compound & symmetry & case & experiment & method & remark & result \\
\hline
Ga3AlAs2Sb2 & Cm, No. 8 & (010) facet, film thickness 8.4 Å & - & r2SCAN & - & surface energy per unit area 0.6 J/m2 \\
Hf3NbC4 & Cmmm, No. 65 & neutral V_C center (next to 5 Hf and 1 Nb), 32-atom supercell, referenced to the pure elements & - & r2SCAN & - & energy of formation 1.5 eV \\
SrGa5 & P6/mmm, No. 191 & (11-20) facet, film thickness 11.4 Å & - & r2SCAN & - & work function Φ 3.4 eV \\
LaPdSi2 & Cmcm, No. 63 & - & - & PET-OMat-S (machine-learned potential) & - & θD from elastic constants 344.5 K \\
Nb3Rh & P4/mmm, No. 123 & Ti_Nb center (next to 8 Nb), on 1 of 24 sublattice sites & - & PBEsol & - & near-Fermi-level density of states (DOS, window half-width ≈ 0.4 eV) 0.918 states/eV per atom \\
ZrS2 & - & I_S center in a sheet, on 1 of 24 sublattice sites & - & r2SCAN & doubtful & work function Φ 5.0 eV \\
SrAu4Sb & F-43m, No. 216 & neutral Sb_Au center, 24-atom supercell & - & r2SCAN & - & near-Fermi-level density of states (DOS, window half-width ≈ 0.4 eV) 0.265 states/eV per atom \\
Ti3Mo2Ni & P4/mmm, No. 123 & Zr_Ti center (14-fold site), dopant: Zr, 16.7% & - & HISS & - & near-Fermi-level density of states (DOS, window half-width ≈ 0.4 eV) 0.796 states/eV per atom \\
SnCd3S4 & I-42m, No. 121 & - & - & PBEsol & - & formation energy -0.5 eV per atom \\
h-LiMnBO3 & - & Zn_Li center, on 1 of 6 sublattice sites & - & r2SCAN & not the ground state & unit-cell edge length a 8.198 Å; lattice parameter c 3.187 Å; avg. dopant–NN distance (4 neighbors) 2.005 Å; ΔV_atom/V_atom 2.692 % \\
VCrIr6 & P-6m2 & neutral V-on-Ir antisite (site 1 of 2), 24-atom cell & - & optB86b-vdW & - & near-Fermi-level density of states (DOS, window half-width ≈ 0.4 eV) 0.745 states/eV per atom \\
YZr2N3 & I4/mmm, No. 139 & O_N center (next to 1 Y and 5 Zr), on 1 of 15 sublattice sites & - & r2SCAN & - & near-Fermi-level density of states (DOS, window half-width ≈ 0.4 eV) 0.256 states/eV per atom \\
Ta5Ru6Ni & Immm, No. 71 & neutral Ni_Ru center (next to 1 Ni, 5 Ru and 7 Ta), 24-atom supercell & - & r2SCAN & - & mean outward relaxation of the nearest neighbours around the defect -0.027 Å; maximum displacement of a host atom from its unrelaxed position 0.114 Å \\
ZrSn3S8 & P3m1, No. 156 & - & - & r²SCAN+D3(BJ) & - & computed widest gap in the density of states around EF 1.404 eV; computed occupied-unoccupied gap 1.404 eV \\
PbO2 & Pnnm & (001) surface, 8.5 Å film & bulk PbO2 (β, P42/mnm): optical gap 1.7 eV & PBEsol & doubtful: the gap is so narrow that the bands may be crossed or inverted & computed energy gap 0.0 eV \\
Ca2BiAs & P4/mmm, No. 123 & Pb_Bi center, on 1 of 8 sublattice sites & - & r²SCAN+SOC & - & near-Fermi-level density of states (DOS, window half-width ≈ 0.4 eV) 0.451 states/eV per atom \\
TbRh2Ge2 & I4/mmm, No. 139 & (100) facet, film thickness 6.1 Å & - & PBEsol & - & surface energy per unit area 1.8 J/m2 \\
Ge3Sn5 & I-42m, No. 121 & - & - & OFR2 & doubtful: it includes the strain energy of another functional's geometry & formation energy 0.0 eV per atom \\
MgSn5Te6 & C2/m, No. 12 & (010) facet, film thickness 6.6 Å & - & rVV10 & - & work function Φ 4.6 eV \\
W4C3 & I4/mmm, No. 139 & neutral V_W center (4-fold site), supercell size: 35 atoms, chemical potential limit: C-rich & - & BLYP & doubtful: it includes the strain energy of another functional's geometry & energy of formation 0.4 eV \\
Heusler YAg2In & - & - & - & PBEsol & - & formation energy -0.4 eV per atom \\
MgYCu2 & Fm-3m, No. 225 & (110) facet, film thickness 9.3 Å & - & PBEsol & - & work function Φ 3.2 eV \\
La3CrAl3Ge2 & P-62m, No. 189 & - & - & r2SCAN & - & net spin moment 0.3 μ_B/atom \\
TiCo3 & - & (0001)-oriented film, slab thickness of about 8 Å & - & LDA & - & computed energy gap 0.0 eV \\
CuTiZrS4 & Imma & - & - & r2SCAN & - & near-Fermi-level density of states (DOS, window half-width ≈ 0.4 eV) 0.463 states/eV per atom \\
HfTi2Se & - & (110)-oriented film, slab thickness of about 10 Å, indexed in the ordered cell, Ti atoms nearest the surface replaced with V & - & PBEsol & - & near-Fermi-level density of states (DOS, window half-width ≈ 0.2 eV) 0.974 states/eV per atom; spin polarization near the Fermi level 8.25 %; highest spin moment of any atom 1.258 Bohr magnetons \\
Fe2PtNi & R-3m, No. 166 & (10-10) facet, film thickness 5.3 Å & - & HSE06 & doubtful: it includes the strain energy of another functional's geometry & surface energy per unit area 1.7 J/m2 \\
AuZnGe & F-43m, No. 216 & Cd_Au center, on 1 of 8 sublattice sites & - & PBEsol & - & near-Fermi-level density of states (DOS, window half-width ≈ 0.4 eV) 0.281 states/eV per atom \\
AgBiTe2 & R-3m & Sb substituting for Te, 1 in 14 & - & N12 & - & substitution energy E_sub 0.7 eV \\
ScAg2GaS4 & I-4, No. 82 & neutral V_Ag center (site 1 of 2), 32-atom supercell, referenced to the pure elements & - & PET-MAD-S 1.6+D3(BJ) (machine-learned potential) & - & energy of formation 1.0 eV \\
Rb2PdH4 & I4/mmm, No. 139 & (100) facet, film thickness 12.0 Å & - & HSE06 & - & slab thickness between the outermost nuclei 11.14 Å; shortest interatomic distance 1.627 Å \\
NbTa8 & I4/mmm, No. 139 & - & - & vdW-DF-cx & - & near-Fermi-level density of states (DOS, window half-width ≈ 0.4 eV) 1.366 states/eV per atom \\